Calculated properties

Formula; Space group; Case; Theory; Remark; Result
Li4HfS4 (lithium hafnium sulfide); I-42m; -; PET-OMAD-S (machine-learned potential); without LO-TO splitting; highest phonon wavenumber at q = 0 (without LO–TO splitting) 448 cm⁻¹
Zr-Nb-Ga compound ZrNbGa; I4/mmm; +1% axial strain in the [110] direction; r2SCAN; -; mean lateral strain ε_lat -0.179 %
Ni3Au2AgGe2; Amm2; -; PET-OMat-S (machine-learned potential); without LO-TO splitting; highest phonon wavenumber at q = 0 (without LO–TO splitting) 253 cm⁻¹
Yb-Pt compound YbPt; Pm-3m; -; r2SCAN; doubtful; "unit-cell parameter a 3.440 Å; mean nearest-neighbour distance 2.979 Å; shortest bond length from Pt to its first coordination sphere 2.979 Å; longest center-to-vertex distance in the Pt coordination polyhedron 2.979 Å"
Hf3AlN (hafnium aluminum nitride); Cmcm; -; HSE06; -; calculated bandgap energy 0.0 eV
HgIn4Bi4Te; R3m; -; MACE-MPA-0 (machine-learned potential); without LO-TO splitting; highest phonon wavenumber at q = 0 (without LO–TO splitting) 142 cm⁻¹
C8H8Br4; P21/c; -; rVV10; without LO-TO splitting; highest phonon wavenumber at q = 0 (without LO–TO splitting) 3035 cm⁻¹
W-Ir-Rh-Co compound W4Ir3RhCo2; C2; fixed Ru4Ir3RhCo2 cell; optB88-vdW+SOC; -; average DOS within approximately ±0.2 eV of the Fermi level 0.818 states/eV per atom
InAl4As4Sb; I-4m2; -; HSE06; -; calculated bandgap energy 1.6 eV
Mg-Ga-Pb compound Mg4GaPb; P4/mmm; -; PBEsol; -; average volume per atom 24 Å3/atom
Zr2MnIr2RuAl2; P-4m2; -; MACE-MPA-0 (machine-learned potential); -; E_f -0.7 eV per atom
Hf2CoNiSi2Ge2; Pm; Pm chemical order, 75% hetero-pairs; r2SCAN; -; average DOS within approximately ±0.4 eV of the Fermi level 0.386 states/eV per atom
A15 Cr3Rh; -; -; r²SCAN-L; -; average volume per atom 12 Å3/atom
HfMoSi3C5; P3m1; -; PET-MAD-S 1.6 (machine-learned potential); -; "Hill-averaged shear modulus G_H 99.53 GPa; Young's modulus (Voigt–Reuss–Hill average) 256.6 GPa; elastic stiffness constant C11 360.4 GPa; elastic stiffness constant C12 108.3 GPa; elastic stiffness constant C13 117.5 GPa; elastic stiffness constant C33 422.4 GPa"
La4Ag3Li; Pmm2; -; HSE06; -; calculated bandgap energy 0.0 eV
Tl2TeCl4Br2; I4/mmm; -; r2SCAN; -; E_f -0.9 eV per atom